First-principles data

Formula  Space group  Functional  Result
SrZnOS  Cmc21  HSE06 hybrid DFT  calculated min. direct gap 3.80 eV; bandgap calculated with spin–orbit coupling (SOC) 3.79 eV
monoclinic CsLiSnSe$_{2}$  C2/m  HSE06 hybrid DFT  calculated min. direct gap 1.88 eV; bandgap calculated with spin–orbit coupling (SOC) 1.83 eV; calculated spin-orbit-corrected direct band-gap energy 1.83 eV
cubic Mn$_{2}$SnS$_{4}$  Fd$\bar{3}$m  HSE06 hybrid DFT  calculated min. direct gap 0.59 eV
BaBr4  P-1  HSE06 hybrid DFT  calculated min. direct gap 3.01 eV; bandgap calculated with spin–orbit coupling (SOC) 2.92 eV
Hf2(PO4)2(SeO4)  Cc  HSE06 hybrid DFT  calculated min. direct gap 5.59 eV; bandgap calculated with spin–orbit coupling (SOC) 5.56 eV; calculated spin-orbit-corrected direct band-gap energy 5.58 eV
cubic copper vanadium selenide  P$\bar{4}$3m  HSE06 hybrid DFT  calculated min. direct gap 2.01 eV; bandgap calculated with spin–orbit coupling (SOC) 1.71 eV
triclinic C$_{24}$H$_{23}$NO$_{5}$S  P1  HSE06 hybrid DFT  calculated min. direct gap 3.09 eV; bandgap calculated with spin–orbit coupling (SOC) 3.07 eV
rhombohedral Pb$_{4}$ScTa$_{3}$O$_{13}$  R3m  HSE06 hybrid DFT  calculated min. direct gap 3.20 eV; bandgap calculated with spin–orbit coupling (SOC) 2.57 eV; calculated spin-orbit-corrected direct band-gap energy 3.07 eV
triclinic Ba$_{2}$YbWO$_{6}$  P$\bar{1}$  HSE06 hybrid DFT  calculated min. direct gap 0.64 eV
monoclinic BiSbI$_{6}$  C2  HSE06 hybrid DFT  calculated min. direct gap 2.62 eV; bandgap calculated with spin–orbit coupling (SOC) 1.79 eV; calculated spin-orbit-corrected direct band-gap energy 1.79 eV
Y2V3O9  P21  HSE06 hybrid DFT  calculated min. direct gap 2.09 eV
cubic Fr$_{3}$RhH$_{6}$  Fm$\bar{3}$m  HSE06 hybrid DFT  calculated min. direct gap 4.23 eV; bandgap calculated with spin–orbit coupling (SOC) 4.14 eV; calculated spin-orbit-corrected direct band-gap energy 4.14 eV
LiBa2ReN4  P21/m  GW (G₀W₀@r2SCAN)  calculated min. direct gap 3.20 eV; quasiparticle weight at the valence band maximum 0.75; QP renormalization factor Z$_{CBM}$ 0.81; bandgap calculated with spin–orbit coupling (SOC) 3.19 eV; calculated spin-orbit-corrected direct band-gap energy 3.20 eV
trigonal Rb$_{6}$O$_{2}$Se  P31m  HSE06 hybrid DFT  calculated min. direct gap 2.49 eV; bandgap calculated with spin–orbit coupling (SOC) 2.34 eV
triclinic MnV(PO$_{4}$)$_{2}$(OH)$_{2}$  P$\bar{1}$  HSE06 hybrid DFT  calculated min. direct gap 2.87 eV
monoclinic KTl$_{2}$NpBr$_{8}$  C2/m  HSE06 hybrid DFT  calculated min. direct gap 1.21 eV